Simulation summary

With DFT-PBEsol, we obtain for zinc-blende GaN [F-43m] (+1.2% biaxial strain in the (110) plane) a lowest zone-centre optic mode frequency (negative when imaginary) of 512.8 cm-1, a mean high-frequency relative permittivity of 6.071 and a polarization-averaged long-wavelength refractive index of 2.464. As measured, unstrained GaN (zinc blende, F-43m) has an electronic permittivity of 5.35 (single crystal, 300 K). As measured, unstrained GaN (zincblende, F-43m) has a refractive index of 2.5 (at 413 nm).
Calculations on orthorhombic AlSbO<sub>4</sub> [Cmcm, orthorhombic] with v2-sregTM yield a calculated band gap of 1.66 eV.